Calculated properties

crystal, space group, system, theory, remark, result
TiNbMo6, "Amm2, no. 38", -, HSE06 hybrid DFT, -, density of states N(E) averaged over approximately EF ± 0.4 eV 0.534 states/eV per atom
tungsten diphosphide, "C2/m, no. 12", "Sn_W, site fraction 1/12", r2SCAN meta-GGA, -, ΔE_sub 4.11 eV
GaNbO4, C2/m, "Sn substituting for Ga, 1 in 6", DFT (PBEsol), -, net magnetic moment of the simulation cell (spin only) 1 μ_B; largest on-site spin moment 0.161 μ_B
Cs5HBr4, "I4/mmm, no. 139", -, PET-OMat-S (machine-learned potential), -, Hill-averaged shear modulus GH 5.13 GPa; Young's modulus E in the Hill approximation 13.15 GPa; second-order elastic constant C11 16.54 GPa; second-order elastic constant C12 9.93 GPa; second-order elastic constant C13 3.81 GPa; second-order elastic constant C33 21.90 GPa
KNaTiF6, P312, "neutral F vacancy, 27-atom cell", r2SCAN meta-GGA, -, largest atomic shift in the host crystal 0.339 Å
Co2MgSi, "Immm, no. 71", -, HSE06 hybrid DFT, -, calculated energy band gap 0.00 eV
GeNO2, Pm, "neutral N vacancy (site 1 of 2), 32-atom cell", M06-SX, -, calculated largest Eg near the Fermi energy 5.896 eV; calculated ε(lowest unoccupied) − ε(highest occupied) 5.896 eV; net magnetic moment of the simulation cell (spin only) 3 μ_B
CaZnSi, "P63/mmc, no. 194", "neutral V_Ca, supercell of 54 atoms", r²SCAN+D3(BJ), doubtful, density of states N(E) averaged over approximately EF ± 0.4 eV 0.192 states/eV per atom
HfSe, "P63/mmc, no. 194", -, r2SCAN meta-GGA, -, cell parameter a 3.451 Å; c-axis length 7.445 Å
filled skutterudite ThFe4P12, -, "neutral P_Fe, supercell of 34 atoms", r2SCAN meta-GGA, -, mean outward relaxation of the nearest neighbours around the defect 0.154 Å; largest atomic shift in the host crystal 0.159 Å
CrMn2Si, "P4/mmm, no. 123", "neutral Mn_Cr, supercell of 32 atoms", AM05, -, density of states N(E) averaged over approximately EF ± 0.4 eV 0.809 states/eV per atom; spin polarization P close to the Fermi level 3.38 %; net magnetic moment of the simulation cell (spin only) 1.617 μ_B; largest on-site spin moment 1.498 μ_B
Sc2Ti2CBi2, I4/mmm, -, PBEsol+DMFT, -, largest persistent d-electron local moment in the paramagnet 0.232 μ_B; largest instantaneous d-shell magnetic moment 1.631 μ_B; m*/m_band 1.134
SrAuAs, "P63/mmc, no. 194", "neutral V_As, supercell of 24 atoms", N12-SX, -, calculated ε(lowest unoccupied) − ε(highest occupied) 0.000 eV; net magnetic moment of the simulation cell (spin only) 0.999 μ_B; largest on-site spin moment 0.019 μ_B
Fr2Ni3S4(110), "Fmmm, no. 69", 10.1-Å-thick slab, r²SCAN+rVV10, -, net spin moment 0.11 μB/atom
Co2Pt2Ni3, R3m, "Cu substituting for Ni (site 2 of 3), 8.33% Cu", r2SCAN meta-GGA, "doubtful: differences from other cells or methods may come from unequal k-meshes, smearings or other settings", net magnetic moment of the simulation cell (spin only) 24.47 μ_B
Ti8Si2CN3, "Cm, no. 8", -, r2SCAN meta-GGA, -, formation energy per atom -1.32 eV atom⁻¹
HgMg2Zn2SeTe4, "Cm, no. 8", -, DFT (PBEsol), -, volume per atom 30.1 Å³ per atom
KSn2I5, "Fmmm, no. 69", "Pb_Sn, site fraction 1/8", HSE06 hybrid DFT, "doubtful: the cells may differ in a second way, such as a distortion that only some of them made, so their differences needn't come from the stated change", calculated largest Eg near the Fermi energy 2.307 eV; calculated ε(lowest unoccupied) − ε(highest occupied) 2.307 eV
In6NP4As, R3, -, PET-OMAD-S (machine-learned potential), -, Hill-averaged shear modulus GH 30.21 GPa; Young's modulus E in the Hill approximation 78.88 GPa; second-order elastic constant C11 111.9 GPa; second-order elastic constant C12 52.51 GPa; second-order elastic constant C13 37.82 GPa; second-order elastic constant C33 129.1 GPa
V4CrMo4, "C2/m, no. 12", -, SevenNet-l3i5 (machine-learned potential), -, volume per atom 14.2 Å³ per atom
V4ZnC2S(11-20), "P-6m2, no. 187", 7.5-Å-thick slab, HSE06 hybrid DFT, -, density of states N(E) averaged over approximately EF ± 0.2 eV 0.352 states/eV per atom
Ca2Pd3Sb2, "C2/m, no. 12", "neutral V_Sb, supercell of 28 atoms", r2SCAN meta-GGA, -, density of states N(E) averaged over approximately EF ± 0.4 eV 0.374 states/eV per atom
TaWS2Te2, "P-6m2, no. 187", "P_Te, site fraction 1/8", optB88-vdW, -, density of states N(E) averaged over approximately EF ± 0.4 eV 0.553 states/eV per atom
FeCo5Ga2, "I4/mmm, no. 139", -, DFT (PBEsol), -, density of states N(E) averaged over approximately EF ± 0.4 eV 0.864 states/eV per atom; spin polarization P close to the Fermi level -52.50 %; largest on-site spin moment 2.731 μ_B
dizirconium carbide(11-20), "R-3m, no. 166", 8.3-Å-thick slab, DFT-LDA, -, work function Φ 3.28 eV
VW3Co4Ge4, "Pm, no. 6", -, DFT (PBEsol), -, density of states N(E) averaged over approximately EF ± 0.4 eV 0.773 states/eV per atom; formation energy referenced to the Pnma phases of VCoGe and WCoGe -6.334 meV per atom
SrAuCuSi2, I-4m2, "(100) surface, 4.2 Å film", r2SCAN meta-GGA, -, density of states N(E) averaged over approximately EF ± 0.2 eV 0.515 states/eV per atom
Ga6P3As2Sb, "Cm, no. 8", "Sn_As (site 2 of 2), site fraction 1/6", HSE06 hybrid DFT, doubtful: it includes the strain energy of another functional's geometry, ΔE_sub 2.09 eV
HfTaS2Se2, C2/m, "P substituting for S, 1 in 12", HSE06+D3(BJ), -, ΔE_sub 1.60 eV
LaBiO2Se, "P21/m, no. 11", -, HSE06 hybrid DFT, -, calculated energy band gap 3.10 eV
NaGaTe2, "I-42d, no. 122", -, MACE-MPA-0 (machine-learned potential), -, formation energy per atom -0.62 eV atom⁻¹
MgZr4InC2, "P-6m2, no. 187", -, HSE06 hybrid DFT, -, density of states N(E) averaged over approximately EF ± 0.4 eV 0.411 states/eV per atom